{"formula": "InGaZnO4 (amorphous, low density, 5.24 g/cm³)", "case": "In atom (neighbours O at 2.02, 2.11, 2.11 and 2.19 Å; nearest metal Ga at 3.12 Å; 1.82 Å from the defect) at an O vacancy with one H 4.1 Å away (charge 0; as H on metal; the missing O was bonded to 2 In and 1 Zn; the metals nearest to the vacant site are In at 1.8 Å, In at 1.9 Å, Zn at 2.2 Å, Zn at 2.5 Å and In at 3.5 Å)", "xc": "r²SCAN", "remark": "not checked against measurements; a learned potential made the glass; this method's Ga and In couplings were 30 to 70% too small in two measured radicals; the isotropic part lacks core polarization; this form is never the stable one in HSE06", "¹¹⁵In isotropic hyperfine coupling constant [MHz]": 597, "smallest-magnitude eigenvalue of the In-115 hyperfine matrix [MHz]": 552, "middle eigenvalue of the In-115 hyperfine matrix (ordered by magnitude) [MHz]": 558, "¹¹⁵In hyperfine coupling tensor principal component (largest in magnitude) [MHz]": 681}